Calculated properties

- clean ruthenium (0001) surface, reaction MoCl5 → MoCl4* + Cl* at a full inhibitor layer of butanal (bound by butanal → C4H7O* + ½ H2; 3.8 per nm²), less one molecule per cell,, surface cell area 1.57 nm², p = 10 Pa: transition-state theory on r2SCAN+rVV10 (remark: not checked against measurements; from a constrained structure, not a true saddle; the inhibitors move aside, over an unknown barrier; the product can fall back, so it assumes a further step that takes 1 s; with estimated vibrations) log10 of the net rate per site in s⁻¹, ignoring competing reactions (250 °C) 0.1, log10 of the net rate per site in s⁻¹, ignoring competing reactions (400 °C) 0.2, log10 of the net rate per site in s⁻¹, ignoring competing reactions (550 °C) 0.3
- wurtzite-type Al0.67Sc0.33N with boron substituted on 8.33% of the cation sites, σ = 0, Al28Sc16B4N48 SQS (one configuration), homogeneous P reversal, wurtzite → h-BN-like → inverted wurtzite: HSE06 on r2SCAN+rVV10 geometries theoretical band gap (at the transition state) 2.8 eV
- amorphous SiO2 with 4.1×10¹⁴ OH/cm², reaction O-H* + HfCp(NMe2)3 → O-Hf(C5H5)(NMe2)2* + HNMe2 (HfCp(NMe2)3 = (cyclopentadienyl)tris(dimethylamido)hafnium) at a full inhibitor layer of bis(dimethylamino)dimethylsilane (bound by SiMe2(NMe2)2 + H* → SiC4H12N* + C2H7N; 2.1 per nm²), less one molecule per cell,, simulation cell cross-section 1.45 nm²: ωB97M-V//r2SCAN+rVV10 (remark: not checked against measurements; one patch of a glass that a learned potential made; the reference layer relaxed to a lower form; the slab has a lower form) transition-state energy (relative to the separated reactants) -0.83 eV, activation barrier (from the adsorbed state) 0.15 eV, shift of the transition-state energy by the inhibitor (inhibited less uninhibited surface, each at its best site) 0.88 eV, reaction energy (from the separated reactants to the adsorbed products) -2.19 eV, reaction energy (from the separated reactants to the separated products) -1.58 eV
- wurtzite-type AlN with boron substituted on 4.17% of the cation sites, (0001) film, -3% biaxial strain, one Al46B2N48 SQS, single-domain: r2SCAN (remark: not checked against measurements) piezoelectric constant e33 0.88 C/m², piezoelectric constant e31 -0.73 C/m², piezoelectric constant e15 -0.49 C/m², piezoelectric constant e31,f of a clamped film -0.94 C/m²
- AlAs in #216, (111) coherent twin boundary, twinned by rotation, not reflection, both in-plane axes shortened by 2%, boundary recurring every 36 Å: TASK on r2SCAN geometries (remark: not checked against measurements; a shift away from the gap comes only from the repetition) theoretical band gap narrowing -0.049 eV, valence band edge relative to the perfect crystal's 0.009 eV, conduction band edge relative to the perfect crystal's 0.058 eV
- a-Si3N4 slab terminated by NH2 (4.3 nm⁻²) and NH (4.3 nm⁻²), (benzene)(1,3-cyclohexadiene)ruthenium adsorbed on a full inhibitor layer of acetylacetone (enol) (bound by Hacac + NH2* → C5H7O2* + NH3; 3.4 per nm²), surface cell area 1.16 nm², p = 10 Pa: transition-state theory on rev-vdW-DF2//r2SCAN+rVV10 (remark: not checked against measurements; one patch of a glass that a learned potential made; the slab has a lower form; with estimated vibrations) log10 of the equilibrium fractional coverage by the intact molecule, ignoring reactions (250 °C) -9.7
- SiBr3Cl adsorbate on a Mo/Si-terminated (110) slab of tetragonal MoSi2: detailed balance with unit sticking on RPBE//rev-vdW-DF2 (remark: the same calculation in rev-vdW-DF2 missed its lab check on binding energies) log10 of the desorption rate constant in s⁻¹ (200 °C) 7.6, log10 of the desorption rate constant in s⁻¹ (300 °C) 9.1, log10 of the desorption rate constant in s⁻¹ (400 °C) 10.2
- Ta substituting for Ti at the (011) twin boundary in C54 TiSi2, substituting on the most compressed Ti site, one solute atom per 1.13 nm², with a the shortest axis and c the longest: r2SCAN (remark: not checked against measurements) segregation energy from a substitutional site in bulk TiSi2 (negative if bound) 0.07 eV